{"compound": "subsurface F interstitial at the Si-terminated (112) surface of tetragonal MoSi2", "system": "most stable subsurface site within 2.15 Å of the surface, 1.2 F per nm²", "method": "BEEF-vdW on rescaled rev-vdW-DF2 geometries", "remark": "the same calculation in rev-vdW-DF2 missed its lab check on pure metals; a host atom moved far off its site", "absorption energy (F taken from gaseous HF minus ½ H2, negative if exothermic) [eV]": 2.39, "energy relative to F on the surface [eV]": 4.15}
{"compound": "H incorporated interstitially just under the mixed Ni–Si termination of NiSi(111)", "system": "axes b < a < c, 1.3 H atoms/nm², most stable site 2.15 to 4.3 Å deep", "method": "r2SCAN+rVV10 on rescaled rev-vdW-DF2 geometries", "remark": "the same calculation in rev-vdW-DF2 missed its lab check on pure metals", "absorption energy (H taken from gaseous ½ H2, negative if exothermic) [eV]": 0.84, "energy relative to H on the surface [eV]": 1.61}
{"compound": "subsurface interstitial P under the Al-terminated γ-TiAl(110) surface", "system": "indices of the four-atom cell, 1.5 P atoms/nm², most stable site up to 2.15 Å deep", "method": "r2SCAN+rVV10 on rescaled rev-vdW-DF2 geometries", "remark": "the same calculation in rev-vdW-DF2 missed its lab check on pure metals; the slab may have a lower magnetic state", "absorption energy (P taken from gaseous PH3 minus 3/2 H2, negative if exothermic) [eV]": 0.38, "energy relative to P on the surface [eV]": 1.83}
{"compound": "atomic nitrogen occupying a subsurface interstice of the stepped Ir(211) facet", "system": "1.4 N nm⁻², minimum-energy site for 2.15 Å ≤ depth ≤ 4.3 Å", "method": "rev-vdW-DF2", "remark": "this method missed its lab check on pure metals", "absorption energy (N taken from gaseous NH3 minus 3/2 H2, negative if exothermic) [eV]": 3.49, "energy relative to N on the surface [eV]": 3.28}
{"compound": "subsurface interstitial O under the Si-terminated CoSi2(111) surface", "system": "2.0 O atoms/nm², most stable site up to 2.58 Å deep", "method": "r2SCAN+rVV10 on rescaled rev-vdW-DF2 geometries", "remark": "the same calculation in rev-vdW-DF2 missed its lab check on pure metals; the thin clean slab is slightly more stable with its upper planes slid", "absorption energy (O taken from gaseous H2O minus H2, negative if exothermic) [eV]": 1.40, "energy relative to O on the surface [eV]": 1.54}
{"compound": "subsurface interstitial Si under the Mo(111) surface", "system": "1.9 Si atoms/nm², most stable site 2.15 to 4.3 Å deep", "method": "RPBE on rescaled rev-vdW-DF2 geometries", "remark": "the same calculation in rev-vdW-DF2 missed its lab check on pure metals", "absorption energy (Si taken from solid Si, negative if exothermic) [eV]": 4.53, "energy relative to Si on the surface [eV]": 6.12}
{"compound": "subsurface interstitial C under the Ru/Si-terminated CsCl-type RuSi(110) surface", "system": "1.4 C nm⁻², minimum-energy site for 2.15 Å ≤ depth ≤ 4.3 Å", "method": "rev-vdW-DF2", "remark": "this method missed its lab check on pure metals", "absorption energy (C taken from gaseous CH4 minus 2 H2, negative if exothermic) [eV]": 3.26, "energy relative to C on the surface [eV]": 0.99}
{"compound": "interstitial F in the Al(111) subsurface", "system": "2.0 F nm⁻², minimum-energy site for 2.15 Å ≤ depth ≤ 4.3 Å", "method": "rev-vdW-DF2", "remark": "this method missed its lab check on pure metals", "absorption energy (F taken from gaseous HF minus ½ H2, negative if exothermic) [eV]": 0.10}
{"compound": "atomic hydrogen occupying a subsurface interstice of the stepped Ru(10-15) facet", "system": "1.0 H nm⁻², minimum-energy site for 2.15 Å ≤ depth ≤ 4.3 Å", "method": "r2SCAN+rVV10 on rescaled rev-vdW-DF2 geometries", "remark": "the same calculation in rev-vdW-DF2 missed its lab check on pure metals", "absorption energy (H taken from gaseous ½ H2, negative if exothermic) [eV]": 0.30, "energy relative to H on the surface [eV]": 1.05}
{"compound": "interstitial O in the Cu(110) subsurface", "system": "1.8 O nm⁻², minimum-energy site for 2.15 Å ≤ depth ≤ 4.3 Å", "method": "rev-vdW-DF2", "remark": "this method missed its lab check on pure metals", "absorption energy (O taken from gaseous H2O minus H2, negative if exothermic) [eV]": 2.41, "energy relative to O on the surface [eV]": 1.76}
{"compound": "P incorporated interstitially just under the mixed Al–Ir termination of IrAl(110)", "system": "2.0 P nm⁻², minimum-energy site for 2.15 Å ≤ depth ≤ 4.3 Å", "method": "RPBE on rescaled rev-vdW-DF2 geometries", "remark": "the same calculation in rev-vdW-DF2 missed its lab check on pure metals; a whole plane shifted sideways, so it may depend on the slab's size; metastable, as a structure with a displaced host atom lies lower", "absorption energy (P taken from gaseous PH3 minus 3/2 H2, negative if exothermic) [eV]": 5.15, "energy relative to P on the surface [eV]": 5.90}
{"compound": "subsurface interstitial H under the Ni-terminated δ-Ni2Si(100) surface", "system": "axes b < a < c, 1.9 H atoms/nm², most stable site up to 2.15 Å deep", "method": "BEEF-vdW on rescaled rev-vdW-DF2 geometries", "remark": "the same calculation in rev-vdW-DF2 missed its lab check on pure metals; the clean slab may be magnetic", "absorption energy (H taken from gaseous ½ H2, negative if exothermic) [eV]": 0.79}
{"compound": "subsurface interstitial H under the Si-terminated MnP-type RhSi(011) surface", "system": "axes b < a < c, 1.3 H atoms/nm², most stable site 2.15 to 4.3 Å deep", "method": "RPBE on rescaled rev-vdW-DF2 geometries", "remark": "the same calculation in rev-vdW-DF2 missed its lab check on pure metals", "absorption energy (H taken from gaseous ½ H2, negative if exothermic) [eV]": 0.75, "energy relative to H on the surface [eV]": 0.86}
{"compound": "subsurface interstitial N under the Si-terminated IrSi(011) surface", "system": "axes b < a < c, 1.3 N atoms/nm², most stable site up to 2.15 Å deep", "method": "RPBE on rescaled rev-vdW-DF2 geometries", "remark": "the same calculation in rev-vdW-DF2 missed its lab check on pure metals", "absorption energy (N taken from gaseous NH3 minus 3/2 H2, negative if exothermic) [eV]": 3.16, "energy relative to N on the surface [eV]": 1.29}
{"compound": "subsurface interstitial C under the W(110) surface", "system": "1.8 C atoms/nm², most stable site 2.15 to 4.3 Å deep", "method": "rev-vdW-DF2", "remark": "this method missed its lab check on pure metals", "absorption energy (C taken from gaseous CH4 minus 2 H2, negative if exothermic) [eV]": 2.84, "energy relative to C on the surface [eV]": 1.98}
{"compound": "subsurface interstitial O under the ferromagnetic Co(0001) surface", "system": "2.1 O atoms/nm², most stable site 2.15 to 4.3 Å deep", "method": "BEEF-vdW on rescaled rev-vdW-DF2 geometries", "remark": "the same calculation in rev-vdW-DF2 missed its lab check on pure metals", "absorption energy (O taken from gaseous H2O minus H2, negative if exothermic) [eV]": 2.43, "energy relative to O on the surface [eV]": 2.61}
{"compound": "O incorporated interstitially just under the mixed Al–Sc termination of Al3Sc(111)", "system": "1.1 O nm⁻², minimum-energy site for 2.15 Å ≤ depth ≤ 4.3 Å", "method": "RPBE on rescaled rev-vdW-DF2 geometries", "remark": "the same calculation in rev-vdW-DF2 missed its lab check on pure metals", "absorption energy (O taken from gaseous H2O minus H2, negative if exothermic) [eV]": -0.28, "energy relative to O on the surface [eV]": 1.53}
{"compound": "N incorporated interstitially just under the mixed Al–Ni termination of NiAl(110)", "system": "1.4 N nm⁻², minimum-energy site for 2.15 Å ≤ depth ≤ 4.3 Å", "method": "r2SCAN+rVV10 on rescaled rev-vdW-DF2 geometries", "remark": "the same calculation in rev-vdW-DF2 missed its lab check on pure metals", "absorption energy (N taken from gaseous NH3 minus 3/2 H2, negative if exothermic) [eV]": 2.25, "energy relative to N on the surface [eV]": 1.73}
{"compound": "O incorporated interstitially just under the mixed Co–Si termination of CoSi(100)", "system": "most stable subsurface site within 2.15 Å of the surface, 1.3 O per nm²", "method": "rev-vdW-DF2", "remark": "this method missed its lab check on pure metals; the clean slab may be magnetic", "absorption energy (O taken from gaseous H2O minus H2, negative if exothermic) [eV]": 2.19}
{"compound": "subsurface interstitial O under the Si-terminated tetragonal WSi2(112) surface", "system": "1.2 O atoms/nm², most stable site up to 2.15 Å deep", "method": "rev-vdW-DF2", "remark": "this method missed its lab check on pure metals; a host atom moved far off its site", "absorption energy (O taken from gaseous H2O minus H2, negative if exothermic) [eV]": 1.61, "energy relative to O on the surface [eV]": 2.64}
{"compound": "interstitial C in the Rh(111) subsurface", "system": "1.8 C nm⁻², minimum-energy site for 2.15 Å ≤ depth ≤ 4.3 Å", "method": "BEEF-vdW on rescaled rev-vdW-DF2 geometries", "remark": "the same calculation in rev-vdW-DF2 missed its lab check on pure metals", "absorption energy (C taken from gaseous CH4 minus 2 H2, negative if exothermic) [eV]": 2.14, "energy relative to C on the surface [eV]": 0.61}
{"compound": "subsurface O interstitial at the Si-terminated NiSi2(111) surface", "system": "2.0 O nm⁻², minimum-energy site for 2.58 Å ≤ depth ≤ 5.16 Å", "method": "BEEF-vdW on rescaled rev-vdW-DF2 geometries", "remark": "the same calculation in rev-vdW-DF2 missed its lab check on pure metals; a whole plane shifted sideways, so it may depend on the slab's size", "absorption energy (O taken from gaseous H2O minus H2, negative if exothermic) [eV]": 1.32, "energy relative to O on the surface [eV]": 1.27}
{"compound": "subsurface interstitial O under the Pt(111) surface", "system": "2.1 O atoms/nm², most stable site up to 2.15 Å deep", "method": "r2SCAN+rVV10 on rescaled rev-vdW-DF2 geometries", "remark": "the same calculation in rev-vdW-DF2 missed its lab check on pure metals", "absorption energy (O taken from gaseous H2O minus H2, negative if exothermic) [eV]": 3.76, "energy relative to O on the surface [eV]": 2.70}
{"compound": "subsurface N interstitial at the Si-terminated ZrSi2(021) surface", "system": "axes c < a < b, 1.6 N atoms/nm², most stable site up to 2.58 Å deep", "method": "RPBE on rescaled rev-vdW-DF2 geometries", "remark": "the same calculation in rev-vdW-DF2 missed its lab check on pure metals; a host atom moved far off its site", "absorption energy (N taken from gaseous NH3 minus 3/2 H2, negative if exothermic) [eV]": 1.31, "energy relative to N on the surface [eV]": 1.15}
{"compound": "subsurface O interstitial at the Al-terminated Al3Ti(110) surface", "system": "1.4 O nm⁻², minimum-energy site for 2.15 Å ≤ depth ≤ 5 Å", "method": "RPBE on rescaled rev-vdW-DF2 geometries", "remark": "the same calculation in rev-vdW-DF2 missed its lab check on pure metals", "absorption energy (O taken from gaseous H2O minus H2, negative if exothermic) [eV]": 0.24, "energy relative to O on the surface [eV]": 1.78}
{"compound": "interstitial C in the subsurface of Si-terminated C54-TiSi2(111)", "system": "axes a < b < c, 1.5 C atoms/nm², most stable site up to 2.15 Å deep", "method": "r2SCAN+rVV10 on rescaled rev-vdW-DF2 geometries", "remark": "the same calculation in rev-vdW-DF2 missed its lab check on pure metals; the clean surface is partly reconstructed; a host atom moved far off its site", "absorption energy (C taken from gaseous CH4 minus 2 H2, negative if exothermic) [eV]": 2.67}
{"compound": "interstitial O in the Ta(110) subsurface", "system": "most stable subsurface site within 2.15 Å of the surface, 1.6 O per nm²", "method": "RPBE on rescaled rev-vdW-DF2 geometries", "remark": "the same calculation in rev-vdW-DF2 missed its lab check on pure metals", "absorption energy (O taken from gaseous H2O minus H2, negative if exothermic) [eV]": -0.30, "energy relative to O on the surface [eV]": 2.07}
{"compound": "subsurface C interstitial at the Si-terminated TaSi2(10-12) surface", "system": "most stable subsurface site within 2.15 Å of the surface, 1.0 C per nm²", "method": "rev-vdW-DF2", "remark": "this method missed its lab check on pure metals", "absorption energy (C taken from gaseous CH4 minus 2 H2, negative if exothermic) [eV]": 2.31, "energy relative to C on the surface [eV]": 0.43}
{"compound": "interstitial O in the Pd(111) subsurface", "system": "most stable subsurface site within 2.15 Å of the surface, 1.7 O per nm²", "method": "r2SCAN+rVV10 on rescaled rev-vdW-DF2 geometries", "remark": "the same calculation in rev-vdW-DF2 missed its lab check on pure metals", "absorption energy (O taken from gaseous H2O minus H2, negative if exothermic) [eV]": 2.88, "energy relative to O on the surface [eV]": 2.00}
{"compound": "interstitial P in the subsurface of Al-terminated θ-CuAl2(001)", "system": "1.4 P nm⁻², minimum-energy site for 2.15 Å ≤ depth ≤ 4.3 Å", "method": "rev-vdW-DF2", "remark": "this method missed its lab check on pure metals; a whole plane shifted sideways, so it may depend on the slab's size; metastable, as a structure with a displaced host atom lies lower", "absorption energy (P taken from gaseous PH3 minus 3/2 H2, negative if exothermic) [eV]": 1.25, "energy relative to P on the surface [eV]": 2.69}
{"compound": "subsurface N interstitial at the Al-terminated RuAl(100) surface", "system": "most stable subsurface site within 2.15 Å of the surface, 1.4 N per nm²", "method": "BEEF-vdW on rescaled rev-vdW-DF2 geometries", "remark": "the same calculation in rev-vdW-DF2 missed its lab check on pure metals", "absorption energy (N taken from gaseous NH3 minus 3/2 H2, negative if exothermic) [eV]": 2.28, "energy relative to N on the surface [eV]": 1.96}
{"compound": "subsurface Si interstitial at the Al-terminated Al3Ta(110) surface", "system": "1.4 Si nm⁻², minimum-energy site for 2.15 Å ≤ depth ≤ 5 Å", "method": "rev-vdW-DF2", "remark": "this method missed its lab check on pure metals; metastable, as a structure with a displaced host atom lies over 1 eV lower", "absorption energy (Si taken from solid Si, negative if exothermic) [eV]": 3.24}